Computed values

r²SCAN predicts that an O atom (bonded to 1 In and 2 Ga; 2.84 Å from the defect) at an O vacancy with one H 2.1 Å away (charge -1; as H on metal; the missing O was bonded to 1 Ga and 3 Zn; the metals nearest to the vacant site are Ga at 1.5 Å, Zn at 1.7 Å, Zn at 1.8 Å, Zn at 2.0 Å and Zn at 3.3 Å) in a-In–Ga–Zn–O with cation ratio In:Ga:Zn = 1:1:2 (remark: not checked against measurements; a learned potential made the glass; it may ionize in a larger cell; metals trap two of the electrons, and in HSE06 such forms are almost never as stable as charge +1; without the cell's charged background, about 0.2 eV higher per unit of positive charge; with the core hole its sign may differ) has an O 1s binding energy shift without final-state effects, relative to the O average in the defect-free film of -0.07 eV and an initial-state O 1s core-level binding energy shift relative to the same atom in the defect-free structure of -0.32 eV.
r²SCAN gives an O atom (bonded to 3 In and 1 Ga; 3.13 Å from the defect) at interstitial H (charge +1; as a hydroxyl; nearest metals Zn at 2.4 Å, In at 2.6 Å, In at 2.7 Å, In at 2.8 Å and In at 3.4 Å) in a-In–Ga–Zn–O with cation ratio In:Ga:Zn = 3:1:1 (remark: not checked against measurements; a learned potential made the glass; without the cell's charged background, about 0.2 eV higher per unit of positive charge; with the core hole its sign may differ) an O 1s binding energy shift without final-state effects, relative to the O average in the defect-free film of 0.29 eV and an initial-state O 1s core-level binding energy shift relative to the same atom in the defect-free structure of 0.08 eV.
r²SCAN predicts that an O atom (of a hydroxyl; neighbours Zn at 1.96 Å (which has 3 O), In at 2.12 Å (6 O); H at 0.984 Å; 0.98 Å from the defect) at interstitial H (charge -1; as a hydroxyl; nearest metals Zn at 2.3 Å, Zn at 2.3 Å, Zn at 2.6 Å, Zn at 2.7 Å and In at 2.8 Å) in amorphous In-Ga-Zn oxide (In:Ga:Zn = 1:3:6) (remark: not checked against measurements; a learned potential made the glass; metals trap two of the electrons, and in HSE06 such forms are almost never as stable as charge +1; without the cell's charged background, about 0.2 eV higher per unit of positive charge; with the core hole its sign may differ) has an O 1s binding energy shift without final-state effects, relative to the O average in the defect-free film of -0.12 eV and an initial-state O 1s core-level binding energy shift relative to the same atom in the defect-free structure of 0.25 eV.
r²SCAN gives an O atom (bonded to 2 In and 1 Zn; to 2 In and 2 Zn without the defect; 2.54 Å from the defect) at an O vacancy holding one H (charge +1; as H on metal; the missing O was bonded to 3 In and 1 Zn; nearest metals Zn at 2.0 Å, In at 2.1 Å, In at 2.2 Å, In at 2.8 Å and In at 3.5 Å) in amorphous InZnO_x (In/Zn = 2/1) (remark: not checked against measurements; a learned potential made the glass; without the cell's charged background, about 0.2 eV higher per unit of positive charge; with the core hole its sign may differ) an O 1s binding energy shift without final-state effects, relative to the O average in the defect-free film of 0.05 eV and an initial-state O 1s core-level binding energy shift relative to the same atom in the defect-free structure of 0.05 eV.
r²SCAN predicts that an O atom (bonded to 4 In; 3.18 Å from the defect) at an O vacancy (charge +2; the missing O was bonded to 3 In; nearest metals In at 2.3 Å, In at 2.5 Å, In at 3.0 Å, In at 3.6 Å and In at 3.7 Å) in amorphous InZnO_x (In/Zn = 5/1) (remark: not checked against measurements; a learned potential made the glass; includes a lasting rearrangement of the glass; without the cell's charged background, about 0.2 eV higher per unit of positive charge; with the core hole its sign may differ) has an O 1s binding energy shift without final-state effects, relative to the O average in the defect-free film of -0.17 eV and an initial-state O 1s core-level binding energy shift relative to the same atom in the defect-free structure of -0.30 eV.
r²SCAN predicts that an O atom (bonded to 4 Zn; 3.24 Å from the defect) (the higher in shift of 2 such) at an O vacancy (charge 0; the missing O was bonded to 4 Zn; nearest metals Zn at 1.5 Å, Zn at 1.5 Å, Zn at 1.9 Å, Zn at 2.4 Å and Zn at 3.4 Å) in amorphous GaZnO_x (Ga/Zn = 1/5) (remark: not checked against measurements; a learned potential made the glass; with the core hole its sign may differ) has an O 1s binding energy shift without final-state effects, relative to the O average in the defect-free film of 0.20 eV and an initial-state O 1s core-level binding energy shift relative to the same atom in the defect-free structure of -0.05 eV.
r²SCAN predicts that an O atom (bonded to 2 Ga and 1 Zn; 2.02 Å from the defect) at an O vacancy (charge 0; the missing O was bonded to 1 In, 1 Ga and 1 Zn; nearest metals Ga at 1.5 Å, In at 1.8 Å, Zn at 2.5 Å, Ga at 3.3 Å and Ga at 3.5 Å) in a-In–Ga–Zn–O with cation ratio In:Ga:Zn = 1:4:1 (remark: not checked against measurements; a learned potential made the glass; with the core hole its sign may differ) has an O 1s binding energy shift without final-state effects, relative to the O average in the defect-free film of 0.16 eV and an initial-state O 1s core-level binding energy shift relative to the same atom in the defect-free structure of 0.27 eV.
r²SCAN gives an O atom (bonded to 2 Ga and 1 Zn; 2.62 Å from the defect) at interstitial H (charge -1; as H on metal; nearest metals Ga at 1.6 Å, Ga at 2.5 Å, Zn at 2.6 Å, Ga at 2.9 Å and Ga at 3.1 Å) in amorphous GaZnO_x (Ga/Zn = 2/1) (remark: not checked against measurements; a learned potential made the glass; usually not the lowest form at this charge; without the cell's charged background, about 0.2 eV higher per unit of positive charge; with the core hole its sign may differ) an O 1s binding energy shift without final-state effects, relative to the O average in the defect-free film of 0.17 eV and an initial-state O 1s core-level binding energy shift relative to the same atom in the defect-free structure of -0.18 eV.
r²SCAN gives an O atom (bonded to 2 In and 2 Ga; 3.54 Å from the defect) at an O vacancy holding one H (charge -1; as H on metal; the missing O was bonded to 1 In, 1 Ga and 2 Zn; nearest metals Zn at 1.8 Å, Zn at 1.9 Å, Ga at 2.1 Å, In at 2.4 Å and In at 3.4 Å) in a-In–Ga–Zn–O with cation ratio In:Ga:Zn = 2:3:1 (remark: not checked against measurements; a learned potential made the glass; metals trap two of the electrons, and in HSE06 such forms are almost never as stable as charge +1; without the cell's charged background, about 0.2 eV higher per unit of positive charge; with the core hole its sign may differ) an O 1s binding energy shift without final-state effects, relative to the O average in the defect-free film of -0.03 eV and an initial-state O 1s core-level binding energy shift relative to the same atom in the defect-free structure of -0.06 eV.
r²SCAN gives an O atom (bonded to 1 In and 2 Ga; 3.07 Å from the defect) at an O vacancy (charge +2; the missing O was bonded to 1 In and 2 Ga; nearest metals Ga at 2.2 Å, In at 2.3 Å, Ga at 2.7 Å, Ga at 2.9 Å and Ga at 3.3 Å) in amorphous InGaO_x (In/Ga = 1/5) (remark: not checked against measurements; a learned potential made the glass; without the cell's charged background, about 0.2 eV higher per unit of positive charge; with the core hole its sign may differ) an O 1s binding energy shift without final-state effects, relative to the O average in the defect-free film of 0.32 eV and an initial-state O 1s core-level binding energy shift relative to the same atom in the defect-free structure of 0.35 eV.
r²SCAN predicts that an O atom (bonded to 3 In and 1 Ga; 3.58 Å from the defect) at an O vacancy (charge +2; the missing O was bonded to 3 In and 1 Ga; nearest metals In at 2.3 Å, Ga at 2.4 Å, In at 2.5 Å, In at 3.2 Å and Ga at 3.5 Å) in amorphous In-Ga oxide (In:Ga = 2:1) (remark: not checked against measurements; a learned potential made the glass; without the cell's charged background, about 0.2 eV higher per unit of positive charge; with the core hole its sign may differ) has an O 1s binding energy shift without final-state effects, relative to the O average in the defect-free film of 0.55 eV and an initial-state O 1s core-level binding energy shift relative to the same atom in the defect-free structure of 0.07 eV.
r²SCAN predicts that an O atom (bonded to 2 Ga and 1 Zn; 2.78 Å from the defect) at an O vacancy with one H 3.9 Å away (charge -1; as H on metal; the missing O was bonded to 2 Ga and 2 Zn; the metals nearest to the vacant site are Ga at 1.4 Å, Ga at 1.7 Å, Ga at 2.1 Å, Ga at 3.0 Å and Ga at 3.6 Å) in amorphous GaZnO_x (Ga/Zn = 5/1) (remark: not checked against measurements; a learned potential made the glass; metals trap two of the electrons; without the cell's charged background, about 0.2 eV higher per unit of positive charge; with the core hole its sign may differ) has an O 1s binding energy shift without final-state effects, relative to the O average in the defect-free film of -0.69 eV and an initial-state O 1s core-level binding energy shift relative to the same atom in the defect-free structure of 0.20 eV.